In experiments on the (110) surface of GaAs (F-43m), the electron affinity is 4.07 eV (single crystal, (110) face, photoelectric threshold minus gap).
Q: What does GGA-PBE give for zinc-blende GaAs(110) (t_film = 4.1 Å)?
A: The electron affinity is 3.73 eV.

In experiments on GaSe (phase not stated), the electron affinity is 3.35 eV.
Q: What does HSE give for a sheet of beta-GaSe (space group #194) (4 ML)?
A: The electron affinity is 3.67 eV.

Task: estimate the GGA-PBE result for LiSbSe2(010) (space group #11) (t_film = 17.2 Å).
Answer: electron affinity 4.50 eV

Task: estimate the GGA-PBEsol result for a neutral I vacancy defect in a sheet of MgI2 (supercell size: 36 atoms).
Answer: electron affinity 3.33 eV

Q: What does DFT-LDA give for the (010) surface of InGaN2 (space group Cm) (5.0 Å film)?
A: The electron affinity is 5.09 eV.

Task: estimate the HSE06@PBE result for a sheet of In2TeSe (space group #160) (1-layer-thick film) (remark: doubtful).
Answer: electron affinity 3.92 eV

Task: estimate the PBE+D3(BJ) result for a sheet of InGaSe2 (remark: doubtful).
Answer: electron affinity 4.34 eV

Task: estimate the GGA-PBEsol result for TlSbPBr(11-20) (space group #160) (t_film = 6.0 Å).
Answer: electron affinity 3.99 eV

Task: estimate the SCAN result for a (110) film of GaP (with a thickness of about 8 Å).
Answer: electron affinity 4.18 eV

In the lab, In2O3 (Ia-3) shows an electron affinity of 4.5 eV.
Q: What does HSE06@PBE give for corundum-type In2O3(0001) (t_film = 7.2 Å)?
A: The electron affinity is 4.58 eV.

Task: estimate the HSE06@PBE result for Ga2AlP3(11-20) (space group #156) (t_film = 3.9 Å).
Answer: electron affinity 3.44 eV

Q: What does r²SCAN give for a Cl atom occupying an O lattice site (site 2 of 2) in a sheet of MoO2Br2 (25% Cl doping)?
A: The electron affinity is 5.82 eV.